Simulation summary

compound  symmetry  case  theory  remark  result
Y$_2$Zn$_{17}$  R$\bar{3}$m, no. 166  Ni$_{\mathrm{Zn}}$ (14-fold site), 5.88% Ni doping  r²SCAN  -  unit-cell parameter a 8.803 Å; lattice parameter c 12.95 Å; average nearest-neighbor distance at the 14-coordinate dopant site 2.772 Å; ΔV/V (per-atom volumes) -1.424 %
HfS$_2$Se$_2$Zr  Cm, no. 8  -  PBE+D3(BJ)  doubtful  m$_e$* 0.50 mₑ
stannite-type CdCu$_2$S$_4$Sn  -  Cd$_{\mathrm{S}}^{0}$, supercell size: 32 atoms  r²SCAN  -  average nearest-neighbor outward relaxation at the defect site 0.299 Å; maximum host-atom displacement 0.607 Å
Ni$_2$PtSi$_3$  P$\bar{4}$m2, no. 115  -  PET-OMat-S (machine-learned potential)  -  mean atomic volume 13.9 Å^3/atom
CoNiW$_2$  Pmmm, no. 47  (110) surface plane, 8.7 Å thick  revPBE  -  E$_{vac}$ − E$_F$ 4.95 eV
Ga$_4$S$_2$SeTe  -  Ga$_{\mathrm{Te}}^{0}$ in a sheet, relative to the pure elements, supercell of 32 atoms  PBEsol  doubtful  E$_f$ 2.12 eV
C$_3$NbTa$_2$  Immm, no. 71  (010) surface plane, 4.5 Å thick  PBE  -  E$_{vac}$ − E$_F$ 3.30 eV
Hf$_3$N$_4$O$_6$Ti$_3$  Amm2, no. 38  Hf$_{\mathrm{Ti}}^{0}$ (next to 3 N and 3 O), relative to the pure elements, supercell of 48 atoms  SevenNet-0 (machine-learned potential)  -  E$_f$ -1.14 eV
Ga2AlAs3  Imm2  (010) surface, 12.1 Å film  PBEsol  -  ionization potential 5.12 eV
Mo$_2$TaW$_2$Y  Imm2, no. 44  -  PBEsol  -  mass density 12.75 g/cc; mean distance to the closest neighbouring atom 2.819 Å; unit-cell parameter a 5.323 Å; unit-cell edge length b 5.370 Å; lattice parameter c 7.559 Å; average nearest-neighbor distance around W (CN = 6) 2.677 Å
As$_3$Cd$_2$PSn$_2$  C2, no. 5  -  PET-OMAD-S (machine-learned potential)  -  ΔE$_f$ -0.09 eV per atom
In  R-3m  (11-20) surface, 9.0 Å film  PBE  -  mean distance to the closest neighbouring atom 3.172 Å; slab thickness between the outermost nuclei 6.586 Å; smallest interatomic separation 3.162 Å
Co$_2$PSbZr$_2$  R3m, no. 160  Zr$_{\mathrm{Sb}}^{0}$, supercell size: 24 atoms  PBE  -  total magnetic moment per cell 0.902 μ_B; maximum site-projected spin moment 0.129 μ_B
Ag3In2BiO6  C2/m  (010) surface, 5.1 Å film  PBEsol0  -  EA 2.94 eV
O$_2$Si  -  thin (110)-oriented layer, thickness of about 11 Å, with substitution of the outermost O by S  LDA  -  ionization potential 7.22 eV
Se$_8$Sn$_3$Ti  P2/m, no. 10  -  PBE+D3(BJ)  -  average spacing between adjacent layers 5.835 Å